Mo3CrN4 in P-6m2 by DFT-LDA (remark: doubtful) -> density of states within about 0.2 eV of the Fermi energy 0.543 states/eV per atom
InCu3O2 in No. 166 by DFT-LDA -> density of states within about 0.2 eV of the Fermi energy 0.086 states/eV per atom
RuRhAl2 (110) in No. 123, 6.3 Å thick layer by r2SCAN meta-GGA (remark: doubtful) -> density of states within about 0.2 eV of the Fermi energy 0.624 states/eV per atom
ZnCdO2 in P4/mmm, (110) surface, 9.2 Å film by DFT (PBE) -> density of states within about 0.2 eV of the Fermi energy 0.047 states/eV per atom
ZrTiNb2N4 in C2/m by DFT (PBE) -> density of states within about 0.2 eV of the Fermi energy 0.345 states/eV per atom
fluorite-type cobalt disilicide (111) in No. 225, 12.3 Å thick layer by DFT (PBE) -> density of states within about 0.2 eV of the Fermi energy 0.520 states/eV per atom
Al in Fm-3m, (001) surface, 10.0 Å film by MS2 (remark: doubtful) -> density of states within about 0.2 eV of the Fermi energy 0.418 states/eV per atom
ordered W0.5Mo0.5Ge2 (110) in No. 67, 6.1 Å thick layer by DFT (PBEsol) -> density of states within about 0.2 eV of the Fermi energy 0.424 states/eV per atom
Ni3AgZn4 (010) in No. 65, 6.0 Å thick layer by DFT (PBEsol) -> density of states within about 0.2 eV of the Fermi energy 0.532 states/eV per atom
tin (Sn), (001) film, thickness t ≈ 9 Å by r2SCAN meta-GGA -> density of states within about 0.2 eV of the Fermi energy 0.500 states/eV per atom
ordered PtGe0.5Si0.5 (100) in No. 51, 5.0 Å thick layer by DFT (PBEsol) -> density of states within about 0.2 eV of the Fermi energy 0.167 states/eV per atom
delta′-niobium nitride in No. 194 by PW91 -> density of states within about 0.2 eV of the Fermi energy 0.205 states/eV per atom, ⟨vF⟩ 4.501 10⁵ m/s
L12 Pt3Cd by DFT-LDA -> density of states within about 0.2 eV of the Fermi energy 1.002 states/eV per atom
BeTiB in No. 187 by DFT-LDA -> density of states within about 0.2 eV of the Fermi energy 0.405 states/eV per atom, ⟨vF⟩ 4.748 10⁵ m/s
hafnium disilicide (HfSi2), (001) film, ≈9 Å thick, Hf → Ti substitution at the outermost Hf sites by DFT (PBEsol) -> density of states within about 0.2 eV of the Fermi energy 0.384 states/eV per atom
FeB-type titanium monosilicide (100) in No. 62, 6.4 Å thick layer by DFT (PBEsol) -> density of states within about 0.2 eV of the Fermi energy 0.529 states/eV per atom